amorphous ternary oxide containing indium and gallium in a mole ratio of 1 to 5, O atom (bonded to 3 Ga; 3.57 Å from the defect) at an O vacancy (charge +2; the missing O was bonded to 3 Ga; nearest metals Ga at 1.4 Å, Ga at 2.2 Å, Ga at 2.4 Å, Ga at 3.4 Å and Ga at 3.5 Å) / DFT (r2SCAN) (remark: not checked against measurements; a learned potential made the glass; the structure isn't a minimum in HSE06; includes a lasting rearrangement of the glass; without the cell's charged background, about 0.2 eV higher per unit of positive charge; with the core hole its sign may differ) / initial-state O 1s binding energy relative to the average for oxygen in the defect-free film: 1.05 eV / ΔE$_B$(O 1s, initial state) with respect to the same site in the defect-free cell: 0.59 eV
amorphous ternary oxide containing indium and zinc in a mole ratio of 5 to 1, O atom (bonded to 4 In; 3.84 Å from the defect) at an O vacancy holding two H (charge 0; as two H on metals; the missing O was bonded to 3 In; nearest metals In at 2.0 Å, In at 2.3 Å, In at 2.5 Å, Zn at 2.9 Å and In at 3.4 Å) / DFT (r2SCAN) (remark: not checked against measurements; a learned potential made the glass; with the core hole its sign may differ) / initial-state O 1s binding energy relative to the average for oxygen in the defect-free film: 0.14 eV / ΔE$_B$(O 1s, initial state) with respect to the same site in the defect-free cell: 0.00 eV
amorphous 2:1:2 indium-gallium-zinc oxide, O atom (bonded to 1 In, 1 Ga and 1 Zn; to 1 In, 1 Ga and 2 Zn without the defect; 2.84 Å from the defect) at an O vacancy (charge +2; the missing O was bonded to 1 In, 1 Ga and 1 Zn; nearest metals Zn at 2.7 Å, Zn at 2.7 Å, Ga at 2.8 Å, In at 3.1 Å and Ga at 3.6 Å) / DFT (r2SCAN) (remark: not checked against measurements; a learned potential made the glass; includes a lasting rearrangement of the glass; without the cell's charged background, about 0.2 eV higher per unit of positive charge; with the core hole its sign may differ) / initial-state O 1s binding energy relative to the average for oxygen in the defect-free film: -0.07 eV / ΔE$_B$(O 1s, initial state) with respect to the same site in the defect-free cell: 0.14 eV
amorphous ternary oxide containing gallium and zinc in a mole ratio of 5 to 1, O atom (bonded to 2 Ga and 1 Zn; 2.54 Å from the defect) at interstitial H (charge -1; as a hydroxyl; nearest metals Ga at 2.5 Å, Zn at 2.5 Å, Ga at 2.6 Å, Ga at 2.7 Å and Ga at 2.9 Å) / DFT (r2SCAN) (remark: not checked against measurements; a learned potential made the glass; metals trap two of the electrons; without the cell's charged background, about 0.2 eV higher per unit of positive charge; with the core hole its sign may differ) / initial-state O 1s binding energy relative to the average for oxygen in the defect-free film: -0.33 eV / ΔE$_B$(O 1s, initial state) with respect to the same site in the defect-free cell: -0.29 eV
amorphous ternary oxide containing gallium and zinc in a mole ratio of 2 to 1, O atom (bonded to 2 Ga and 1 Zn; 2.86 Å from the defect) at an O vacancy with one H 3.4 Å away (charge +1; as H on metal; the missing O was bonded to 2 Ga and 1 Zn; the metals nearest to the vacant site are Ga at 1.7 Å, Ga at 2.0 Å, Zn at 2.1 Å, Ga at 3.3 Å and Zn at 3.4 Å) / DFT (r2SCAN) (remark: not checked against measurements; a learned potential made the glass; without the cell's charged background, about 0.2 eV higher per unit of positive charge; with the core hole its sign may differ) / initial-state O 1s binding energy relative to the average for oxygen in the defect-free film: 0.04 eV / ΔE$_B$(O 1s, initial state) with respect to the same site in the defect-free cell: -0.07 eV
amorphous ternary oxide containing gallium and zinc in a mole ratio of 1 to 1, O atom (bonded to 1 Ga and 3 Zn; 3.26 Å from the defect) at an O vacancy with one H 2.4 Å away (charge -1; as H on metal; the missing O was bonded to 1 Ga and 2 Zn; the metals nearest to the vacant site are Ga at 1.4 Å, Zn at 1.6 Å, Zn at 1.7 Å, Ga at 3.3 Å and Ga at 3.4 Å) / DFT (r2SCAN) (remark: not checked against measurements; a learned potential made the glass; metals trap two of the electrons; without the cell's charged background, about 0.2 eV higher per unit of positive charge; with the core hole its sign may differ) / initial-state O 1s binding energy relative to the average for oxygen in the defect-free film: 0.40 eV / ΔE$_B$(O 1s, initial state) with respect to the same site in the defect-free cell: -0.07 eV
amorphous ternary oxide containing indium and zinc in a mole ratio of 1 to 1, O atom (bonded to 3 In and 1 Zn; 3.00 Å from the defect) at an O vacancy (charge +2; the missing O was bonded to 2 In and 2 Zn; nearest metals Zn at 2.1 Å, In at 2.3 Å, Zn at 2.5 Å, In at 3.0 Å and In at 3.6 Å) / DFT (r2SCAN) (remark: not checked against measurements; a learned potential made the glass; includes a lasting rearrangement of the glass; without the cell's charged background, about 0.2 eV higher per unit of positive charge; with the core hole its sign may differ) / initial-state O 1s binding energy relative to the average for oxygen in the defect-free film: 0.23 eV / ΔE$_B$(O 1s, initial state) with respect to the same site in the defect-free cell: -0.11 eV
amorphous ternary oxide containing indium and zinc in a mole ratio of 1 to 5, O atom (bonded to 2 In and 2 Zn; 3.17 Å from the defect) at an O vacancy holding one H (charge +1; as H on metal; the missing O was bonded to 2 In and 2 Zn; nearest metals Zn at 2.0 Å, In at 2.2 Å, Zn at 2.3 Å, In at 2.4 Å and In at 2.8 Å) / DFT (r2SCAN) (remark: not checked against measurements; a learned potential made the glass; without the cell's charged background, about 0.2 eV higher per unit of positive charge; with the core hole its sign may differ) / initial-state O 1s binding energy relative to the average for oxygen in the defect-free film: 0.04 eV / ΔE$_B$(O 1s, initial state) with respect to the same site in the defect-free cell: 0.23 eV
amorphous ternary oxide containing gallium and zinc in a mole ratio of 1 to 2, O atom (bonded to 1 Ga and 3 Zn; 3.42 Å from the defect) at an O vacancy holding two H (charge +2; as one H on metal and a hydroxyl; the missing O was bonded to 1 Ga and 3 Zn; nearest metals Zn at 1.7 Å, Zn at 2.0 Å, Zn at 2.9 Å, Ga at 3.0 Å and Zn at 3.1 Å) / DFT (r2SCAN) (remark: not checked against measurements; a learned potential made the glass; includes a lasting rearrangement of the glass; without the cell's charged background, about 0.2 eV higher per unit of positive charge; with the core hole its sign may differ) / initial-state O 1s binding energy relative to the average for oxygen in the defect-free film: 0.02 eV / ΔE$_B$(O 1s, initial state) with respect to the same site in the defect-free cell: 0.38 eV
amorphous 1:2:1 indium-gallium-zinc oxide, O atom (bonded to 1 In, 1 Ga and 1 Zn; 2.93 Å from the defect) at an O vacancy with one H 2.3 Å away (charge -1; as H on metal; the missing O was bonded to 1 In, 2 Ga and 1 Zn; the metals nearest to the vacant site are Ga at 1.6 Å, In at 1.7 Å, Ga at 2.5 Å, Zn at 2.6 Å and In at 3.7 Å) / DFT (r2SCAN) (remark: not checked against measurements; a learned potential made the glass; metals trap two of the electrons, and in HSE06 such forms are almost never as stable as charge +1; without the cell's charged background, about 0.2 eV higher per unit of positive charge; with the core hole its sign may differ) / initial-state O 1s binding energy relative to the average for oxygen in the defect-free film: -0.15 eV / ΔE$_B$(O 1s, initial state) with respect to the same site in the defect-free cell: -0.31 eV
amorphous In-Ga-Zn oxide (In:Ga:Zn = 1:4:1), O atom (bonded to 2 In and 2 Ga; 2.99 Å from the defect) at an O vacancy holding one H (charge -1; as H on metal; the missing O was bonded to 2 Ga and 1 Zn; nearest metals Ga at 1.5 Å, Ga at 1.5 Å, Zn at 2.1 Å, Zn at 3.5 Å and Zn at 3.6 Å) / DFT (r2SCAN) (remark: not checked against measurements; a learned potential made the glass; metals trap two of the electrons, and in HSE06 such forms are almost never as stable as charge +1; without the cell's charged background, about 0.2 eV higher per unit of positive charge; with the core hole its sign may differ) / initial-state O 1s binding energy relative to the average for oxygen in the defect-free film: 0.30 eV / ΔE$_B$(O 1s, initial state) with respect to the same site in the defect-free cell: -0.34 eV
amorphous In-Ga-Zn oxide (In:Ga:Zn = 10:1:1), O atom (bonded to 4 In; 3.03 Å from the defect) at an O vacancy with one H 2.7 Å away (charge -1; as H on metal; the missing O was bonded to 3 In; the metals nearest to the vacant site are Ga at 1.6 Å, In at 2.1 Å, In at 2.1 Å, In at 2.2 Å and In at 3.9 Å) / DFT (r2SCAN) (remark: not checked against measurements; a learned potential made the glass; it may ionize in a larger cell; metals trap two of the electrons, and in HSE06 such forms are almost never as stable as charge +1; without the cell's charged background, about 0.2 eV higher per unit of positive charge; with the core hole its sign may differ) / initial-state O 1s binding energy relative to the average for oxygen in the defect-free film: 0.09 eV / ΔE$_B$(O 1s, initial state) with respect to the same site in the defect-free cell: 0.14 eV
amorphous 1:3:2 indium-gallium-zinc oxide, O atom (bonded to 1 In, 1 Ga and 1 Zn; 3.94 Å from the defect) at an O vacancy (charge +2; the missing O was bonded to 2 Ga; nearest metals Ga at 1.6 Å, Ga at 2.7 Å, Zn at 2.8 Å, Ga at 3.1 Å and In at 3.5 Å) / DFT (r2SCAN) (remark: not checked against measurements; a learned potential made the glass; includes a lasting rearrangement of the glass; without the cell's charged background, about 0.2 eV higher per unit of positive charge; with the core hole its sign may differ) / initial-state O 1s binding energy relative to the average for oxygen in the defect-free film: -0.10 eV / ΔE$_B$(O 1s, initial state) with respect to the same site in the defect-free cell: 0.35 eV
amorphous ternary oxide containing indium and gallium in a mole ratio of 1 to 1, O atom (of a hydroxyl; neighbours Ga at 1.87 Å (which has 4 O), Ga at 1.94 Å (5 O); H at 0.997 Å; 1.0 Å from the defect) at an O vacancy holding two H (charge +2; as one H on metal and a hydroxyl; the missing O was bonded to 3 Ga; nearest metals Ga at 1.9 Å, Ga at 2.0 Å, Ga at 2.4 Å, In at 3.3 Å and Ga at 3.3 Å) / DFT (r2SCAN) (remark: not checked against measurements; a learned potential made the glass; without the cell's charged background, about 0.2 eV higher per unit of positive charge; with the core hole its sign may differ) / initial-state O 1s binding energy relative to the average for oxygen in the defect-free film: 0.92 eV / ΔE$_B$(O 1s, initial state) with respect to the same site in the defect-free cell: 1.17 eV
amorphous 3:2:1 indium-gallium-zinc oxide, O atom (neighbours Ga at 1.90 Å (which has 4 O), Ga at 1.94 Å (3 O), Zn at 2.09 Å (4 O), In at 2.12 Å (6 O); 2.84 Å from the defect) at an O vacancy holding one H (charge -1; as H on metal; the missing O was bonded to 1 In, 1 Ga and 1 Zn; nearest metals In at 1.7 Å, Ga at 1.8 Å, Ga at 2.7 Å, Ga at 3.1 Å and In at 3.7 Å) / DFT (r2SCAN) (remark: not checked against measurements; a learned potential made the glass; metals trap two of the electrons, and in HSE06 such forms are almost never as stable as charge +1; includes a lasting rearrangement of the glass; without the cell's charged background, about 0.2 eV higher per unit of positive charge; with the core hole its sign may differ) / initial-state O 1s binding energy relative to the average for oxygen in the defect-free film: 0.70 eV / ΔE$_B$(O 1s, initial state) with respect to the same site in the defect-free cell: 0.88 eV
amorphous In-Ga-Zn oxide (In:Ga:Zn = 3:1:1), O atom (bonded to 2 Ga and 1 Zn; 2.70 Å from the defect) at interstitial H (charge -1; as a hydroxyl; nearest metals Ga at 2.4 Å, Ga at 2.4 Å, In at 3.0 Å, In at 3.0 Å and Zn at 3.3 Å) / DFT (r2SCAN) (remark: not checked against measurements; a learned potential made the glass; metals trap two of the electrons, and in HSE06 such forms are almost never as stable as charge +1; includes a lasting rearrangement of the glass; without the cell's charged background, about 0.2 eV higher per unit of positive charge; with the core hole its sign may differ) / initial-state O 1s binding energy relative to the average for oxygen in the defect-free film: -0.07 eV / ΔE$_B$(O 1s, initial state) with respect to the same site in the defect-free cell: -0.37 eV